Q: What does r2SCAN give for DyMoO4F (P21/c)?
A: The electrons per atom (filled shells, Dy 5d) is 1.1, the band centre from the valence band top (filled shells, Dy 5d) is -2.97 eV, the electrons per atom (filled shells, Mo 4d) is 3.4, the band centre from the valence band top (filled shells, Mo 4d) is -3.65 eV, the electrons per atom (filled shells, O 2p) is 4.7 and the band centre from the valence band top (filled shells, O 2p) is -1.91 eV.

Q: What does r2SCAN+U give for K2NaNpF6 (P21/c)?
A: The electrons per atom (filled shells, K 3p) is 6.0, the band centre from the valence band top (filled shells, K 3p) is -14.42 eV, the electrons per atom (filled shells, Np 6d) is 0.9, the band centre from the valence band top (filled shells, Np 6d) is -6.20 eV, the electrons per atom (filled shells, Np 5f) is 4.2 and the band centre from the valence band top (filled shells, Np 5f) is -0.27 eV.

Q: What does r2SCAN give for Y2Pd2In (Immm)?
A: The electrons per atom (filled shells, Y 4d) is 1.9, the band centre from the Fermi level (filled shells, Y 4d) is -2.28 eV, the electrons per atom (filled shells, Pd 4d) is 9.3, the band centre from the Fermi level (filled shells, Pd 4d) is -3.43 eV, the electrons per atom (filled shells, In 5s) is 1.2 and the band centre from the Fermi level (filled shells, In 5s) is -6.07 eV.

Q: What does r2SCAN give for O<sub>4</sub>PdRh (Fdd2, #43)?
A: The electrons per atom (filled shells, Pd 4d) is 7.9, the band centre from the Fermi level (filled shells, Pd 4d) is -4.44 eV, the electrons per atom (filled shells, Rh 4d) is 6.9, the band centre from the Fermi level (filled shells, Rh 4d) is -3.63 eV, the electrons per atom (filled shells, O 2p) is 4.8 and the band centre from the Fermi level (filled shells, O 2p) is -4.23 eV.

Q: What does r2SCAN+rVV10 give for BaBi<sub>2</sub>CdMg (P3m1, #156)?
A: The electrons per atom (filled shells, Bi 6p) is 4.8 and the band centre from the valence band top (filled shells, Bi 6p) is -2.01 eV.

Task: estimate the r2SCAN result for O<sub>6</sub>SbTlU (Imma, #74).
Answer: electrons per atom (filled shells, U 5f) 2.4, band centre from the valence band top (filled shells, U 5f) -2.01 eV, electrons per atom (filled shells, Sb 5s) 0.7, band centre from the valence band top (filled shells, Sb 5s) -8.00 eV, electrons per atom (filled shells, Sb 5p) 1.0 and band centre from the valence band top (filled shells, Sb 5p) -4.60 eV

Q: What does r2SCAN give for MgNiIrIn (F-43m)?
A: The electrons per atom (filled shells, Ni 3d) is 9.0, the band centre from the Fermi level (filled shells, Ni 3d) is -1.93 eV, the electrons per atom (filled shells, Ir 5d) is 8.4, the band centre from the Fermi level (filled shells, Ir 5d) is -2.59 eV, the electrons per atom (filled shells, In 5s) is 1.3 and the band centre from the Fermi level (filled shells, In 5s) is -6.90 eV.

Q: What does r2SCAN give for ordered ScPtGa<sub>0.5</sub>Al<sub>1.5</sub> (Cm, #8)?
A: The electrons per atom (filled shells, Ga 4p) is 2.5, the band centre from the Fermi level (filled shells, Ga 4p) is -3.28 eV, the electrons per atom (filled shells, Al 3p) is 2.3 and the band centre from the Fermi level (filled shells, Al 3p) is -3.38 eV.

Task: estimate the r2SCAN result for Y2HfO5 (C2/c).
Answer: electrons per atom (filled shells, Y 4d) 1.2, band centre from the valence band top (filled shells, Y 4d) -2.11 eV, electrons per atom (filled shells, Hf 5d) 1.7, band centre from the valence band top (filled shells, Hf 5d) -2.65 eV, electrons per atom (filled shells, O 2p) 4.9 and band centre from the valence band top (filled shells, O 2p) -1.60 eV

Task: estimate the r2SCAN result for CaO<sub>6</sub>SeTi (P-31c, #163).
Answer: electrons per atom (filled shells, Ti 3d) 1.9, band centre from the valence band top (filled shells, Ti 3d) -2.70 eV, electrons per atom (filled shells, Se 4p) 1.3, band centre from the valence band top (filled shells, Se 4p) -5.92 eV, electrons per atom (filled shells, O 2p) 4.9 and band centre from the valence band top (filled shells, O 2p) -2.14 eV

Q: What does r2SCAN give for AgSi<sub>3</sub>Y<sub>2</sub> (Fmmm, #69)?
A: The electrons per atom (filled shells, Y 4d) is 2.2, the band centre from the Fermi level (filled shells, Y 4d) is -2.59 eV, the electrons per atom (filled shells, Ag 4d) is 9.7, the band centre from the Fermi level (filled shells, Ag 4d) is -6.38 eV, the electrons per atom (filled shells, Si 3p) is 3.1 and the band centre from the Fermi level (filled shells, Si 3p) is -3.86 eV.

Task: estimate the r2SCAN result for ClFO<sub>7</sub>Pb<sub>2</sub>Se<sub>2</sub>Ti (P2<sub>1</sub>, #4).
Answer: electrons per atom (filled shells, Se 4p) 2.1, band centre from the valence band top (filled shells, Se 4p) -4.80 eV, electrons per atom (filled shells, Cl 3p) 5.5, band centre from the valence band top (filled shells, Cl 3p) -1.47 eV, electrons per atom (filled shells, O 2p) 4.9 and band centre from the valence band top (filled shells, O 2p) -2.70 eV

Q: What does r2SCAN+rVV10 give for KGdSiSe4 (P21)?
A: The electrons per atom (filled shells, Se 4p) is 4.7 and the band centre from the valence band top (filled shells, Se 4p) is -1.87 eV.

Task: estimate the r2SCAN+rVV10 result for In2GaF5 (I4mm).
Answer: electrons per atom (filled shells, In 5s) 1.7, band centre from the valence band top (filled shells, In 5s) -1.44 eV, electrons per atom (filled shells, In 5p) 0.5, band centre from the valence band top (filled shells, In 5p) -3.51 eV, electrons per atom (filled shells, Ga 4s) 0.4 and band centre from the valence band top (filled shells, Ga 4s) -7.72 eV

Q: What does r2SCAN give for ordered NbIrSn<sub>0.5</sub>Ge<sub>0.5</sub> (Pm, #6)?
A: The electrons per atom (filled shells, Nb 4d) is 4.1, the band centre from the valence band top (filled shells, Nb 4d) is -2.24 eV, the electrons per atom (filled shells, Ir 5d) is 7.9, the band centre from the valence band top (filled shells, Ir 5d) is -3.11 eV, the electrons per atom (filled shells, Sn 5s) is 1.3 and the band centre from the valence band top (filled shells, Sn 5s) is -7.88 eV.

Q: What does r2SCAN give for La2Pd3Cu2 (Cmcm)?
A: The electrons per atom (filled shells, Cu 3d) is 9.7 and the band centre from the Fermi level (filled shells, Cu 3d) is -2.63 eV.

Task: estimate the r2SCAN result for PtSnZr<sub>6</sub> (Pm-3, #200).
Answer: electrons per atom (filled shells, Zr 4d) 3.1, band centre from the Fermi level (filled shells, Zr 4d) -1.40 eV, electrons per atom (filled shells, Pt 5d) 8.8, band centre from the Fermi level (filled shells, Pt 5d) -3.45 eV, electrons per atom (filled shells, Sn 5s) 1.3 and band centre from the Fermi level (filled shells, Sn 5s) -8.17 eV

Q: What does r2SCAN give for ErNi4As2 (P42/mnm)?
A: The electrons per atom (filled shells, Er 5d) is 2.4, the electrons per atom (filled shells, Ni 3d) is 8.9, the band centre from the Fermi level (filled shells, Ni 3d) is -2.00 eV, the electrons per atom (filled shells, As 4s) is 1.5, the band centre from the Fermi level (filled shells, As 4s) is -12.58 eV and the electrons per atom (filled shells, As 4p) is 3.8.

Task: estimate the r2SCAN result for CaRhIrGa2 (I-4m2).
Answer: electrons per atom (filled shells, Ga 4p) 2.4 and band centre from the Fermi level (filled shells, Ga 4p) -3.11 eV

Task: estimate the r2SCAN+rVV10 result for C<sub>8</sub>H<sub>9</sub>BO<sub>5</sub> (P-1, #2).
Answer: electrons per atom (filled shells, C 2p) 2.7, band centre from the valence band top (filled shells, C 2p) -4.46 eV, electrons per atom (filled shells, H 1s) 0.6, band centre from the valence band top (filled shells, H 1s) -5.64 eV, electrons per atom (filled shells, B 2p) 1.3 and band centre from the valence band top (filled shells, B 2p) -4.69 eV

Q: What does r2SCAN+rVV10 give for IrLa<sub>6</sub>S<sub>2</sub>Se<sub>3</sub> (C2/m, #12)?
A: The electrons per atom (filled shells, Se 4p) is 4.5, the band centre from the Fermi level (filled shells, Se 4p) is -4.16 eV, the electrons per atom (filled shells, S 3p) is 4.5 and the band centre from the Fermi level (filled shells, S 3p) is -4.59 eV.

Q: What does r2SCAN give for monoclinic CDP (P2<sub>1</sub>/m, #11)?
A: The electrons per atom (filled shells, O 2p) is 5.1 and the band centre from the valence band top (filled shells, O 2p) is -2.70 eV.

Task: estimate the r2SCAN+U result for FeIn<sub>2</sub>O<sub>6</sub>Sn (P1, #1).
Answer: electrons per atom (filled shells, Fe 3d) 6.2, band centre from the valence band top (filled shells, Fe 3d) -3.31 eV, electrons per atom (filled shells, In 5s) 0.6, band centre from the valence band top (filled shells, In 5s) -6.45 eV, electrons per atom (filled shells, In 5p) 0.7 and band centre from the valence band top (filled shells, In 5p) -4.77 eV

Q: What does r2SCAN give for LaMgPtZn<sub>2</sub> (Imm2, #44)?
A: The electrons per atom (filled shells, Zn 3d) is 10 and the band centre from the Fermi level (filled shells, Zn 3d) is -7.44 eV.